Formula	Space group	Case	Functional	Seebeck coefficient at 900 K (doping 1e+18 per cm³) [μV/K]	Seebeck coefficient at 900 K (doping 1e+19 per cm³) [μV/K]	Seebeck coefficient at 900 K (doping 1e+20 per cm³) [μV/K]	Seebeck coefficient at 900 K (doping 1e+21 per cm³) [μV/K]
Sr3Ga3N5	P-1	holes	HSE06 with spin–orbit coupling	744	546	349	164
KSnSO4F	P-1	n-type conduction	HSE06 with spin–orbit coupling	-765	-567	-369	-175